Calculated properties

| Crystal | System | Theory | Remark | Result |
|---|---|---|---|---|
| clean Rh(111) | MoO2Cl2 adsorbed on a full inhibitor layer of aniline (bound by aniline → C6H6N* + ½ H2; 3.0 per nm²), less one molecule per cell,, lateral cell area 0.99 nm², under 10 Pa of gas | transition-state theory on r2SCAN+rVV10 | not checked against measurements; r2SCAN+rVV10's magnetism here may be an artefact; with estimated vibrations | log10 of the equilibrium site occupancy (fraction of sites) by the intact molecule at 400 °C, neglecting reactions 0.0 |
| TiN(100) (clean surface) | (1,3-cyclohexadiene)(p-cymene)ruthenium adsorbed on a full inhibitor layer of bis(dimethylamino)dimethylsilane (bound by SiMe2(NMe2)2 → SiC4H12N* + C2H6N*; 1.1 per nm²), cell footprint 1.78 nm² | r2SCAN+rVV10 | - | nearest-neighbour distance from the molecule's H to surface Ti 2.97 Å; height of the precursor Ru atom above the topmost heavy atom of the undisturbed layer 2.9 Å; net molecular charge in the adsorbed state (Bader partitioning) -0.03 e |
| Si(100)-(2×1), with one H on each dimer atom versus amorphous Si3N4 with 4.3 NH2 and 4.3 NH per nm² | initial uptake of bis(acetylacetonato)dioxomolybdenum with no inhibitor, precursor at 10 Pa | transition-state theory on r2SCAN+rVV10 (no better than guessing on published processes) | this method missed its lab check on sticking probabilities; first steps on ideal surfaces, not a film's selectivity; one patch of a glass that a learned potential made; the slab has a lower form; this approach missed its lab check on selectivity; uptake on Si3N4 may be too low | log10 uptake selectivity (rate on H-terminated Si over rate on Si3N4) at 150 °C -4.2; log10 uptake selectivity (rate on H-terminated Si over rate on Si3N4) at 250 °C -3.4 |
| wz-CoO(0001) with 5.7 bridging OH nm⁻², as a model of the native oxide on cobalt | tetrakis(dimethylamido)hafnium adsorbed on a full inhibitor layer of bis(dimethylamino)dimethylsilane (bound by SiMe2(NMe2)2 + H* → SiC4H12N* + C2H7N; 2.8 per nm²), less one molecule per cell,, cell footprint 1.40 nm² | r2SCAN+rVV10 | not checked against measurements | E_ads of the molecule (negative = bound) -0.82 eV |
| clean Pt(111) | reaction Hf(NMe2)4 → C8H23HfN4* + H* (by C-H scission; Hf(NMe2)4 = tetrakis(dimethylamido)hafnium) at a full inhibitor layer of butylphosphonic acid (bound by BuPO3H2 → PC4H10O3* + ½ H2; 4.8 per nm²), less one molecule per cell,, cell footprint 1.67 nm² | rev-vdW-DF2//r2SCAN+rVV10 | not checked against measurements; the reference layer relaxed to a lower form | E_TS − E(separated reactants) 1.20 eV; activation barrier from the adsorbed state 2.39 eV; shift of the transition-state energy by the inhibitor, inhibited less uninhibited surface, each at its best site 3.96 eV |
| β-Si3N4(0001) with 6.0 OH and 6.0 NH per nm², carrying the product of O-H* + Ru(dmpd)2 → O-Ru(dmpd)* + Hdmpd | H2 adsorbed, lateral cell area 1.50 nm², under 10 Pa of gas | transition-state theory on r2SCAN+rVV10 | not checked against measurements; the precursor's own reaction is doubtful; the slab has a lower form | log10 of the equilibrium site occupancy (fraction of sites) by the intact molecule at 250 °C, neglecting reactions -8.5 |
| amorphous MoO3 with 4.1 OH per nm² (a model of molybdenum's native oxide), carrying the product of MoOCl4 → MoOCl3* + Cl* | H2 adsorbed, cell footprint 1.46 nm² | r2SCAN+rVV10 | not checked against measurements; one patch of a glass that a learned potential made; the precursor's own reaction is doubtful | E_ads of the molecule (negative = bound) -0.02 eV |
| a-HfO2 with a surface OH coverage of 6.7 per nm² | reaction O-[C6H12BO2]* + Hf(NMe2)4 → O-Hf(NMe2)3* + [C6H12BO2]NMe2 (Hf(NMe2)4 = tetrakis(dimethylamido)hafnium) at a full inhibitor layer of pinacolborane (bound by HBpin + H* → BC6H12O2* + H2; 3.3 per nm²), cell footprint 1.19 nm² | HSE06-D3(BJ)//r2SCAN+rVV10 | not checked against measurements; from a constrained structure, not a true saddle; one patch of a glass that a learned potential made | E_TS − E(separated reactants) 6.29 eV; activation barrier from the adsorbed state 6.98 eV |